Calculated properties

With GGA-PBEsol, we obtain for polar orthorhombic (Pca21) HfO2 with uncompensated vacancies on 1.56% of the O sites ((001) film at 0% biaxial strain, Hf32O63 cell) (remark: not checked against measurements) an a lattice parameter of 5.227 Å, a cell length b of 5.017 Å and a cell parameter c of 5.033 Å.
Calculations on Rh(cyclo[CCHCHCHCH])(CO)2 adsorbed on Al/Rh-terminated RhAl(110) with optB88-vdW//rev-vdW-DF2 (remark: the same calculation in rev-vdW-DF2 missed its lab check) yield a formation energy relative to Rh(s), CH4(g), H2O(g) and H2(g) of 7.83 eV.
With r2SCAN+rVV10, we obtain for wz-GaN with Sc on 50% of all cation sites, added plane by plane to adjacent (0001) layers (stress-free, Ga24Sc24N48 cell) (remark: not checked against measurements) an electromechanical coupling factor kt² of 5.2 %.
Calculations on the reaction [C5H7O2]* + AlMe2(OiPr) → Me* + [C5H7O2]AlMe(OiPr)* (AlMe2(OiPr) = isopropoxodimethylaluminium) at a full inhibitor layer of acetylacetone (enol) (bound by Hacac + OH* → C5H7O2* + H2O; 3.6 per nm²) on a-Al2O3 with a surface OH coverage of 7.2 per nm² (1.11 nm² cell) with r2SCAN+rVV10 (remark: an unconfirmed saddle; one patch of a glass that a learned potential made; the slab has a lower form) yield an atoms-in-molecules (AIM) charge of the reacting O atom at the transition state of -1.40 e and an atoms-in-molecules (AIM) charge of the reacting C atom at the transition state of -0.81 e.
Calculations on TaPt3 (space group Pmmn, #59) (r2SCAN structure, axes a < c < b) with r²SCAN yield an areal ballistic conductance for transport normal to the (111) plane of 0.472 ×10¹⁵ S/m².
With r²SCAN, we obtain for In at the Σ9 (114)[1-10] symmetric tilt grain boundary in bcc Mo (substituting for Mo 2.1 Å from the boundary plane, one solute atom per 0.84 nm²) (remark: this method missed its lab check) an E_seg relative to a substitutional site in bulk Mo (negative if bound) of -0.44 eV.
With RPBE//rev-vdW-DF2, we obtain for Al(CH3)2F dissociation into Al(CH3)F and CH3 on the Al-terminated (110) surface of γ-TiAl a barrier height from the adsorbed reactant to the transition state of 0.06 eV and an E_TS relative to the gas-phase reactant of -0.62 eV.
Calculations on the gas-phase reaction TiHCl3 → TiHCl2 + Cl with CCSD(T)//PBE0-D3(BJ) yield a bond dissociation energy at 298 K (as an enthalpy) of 409.9 kJ/mol.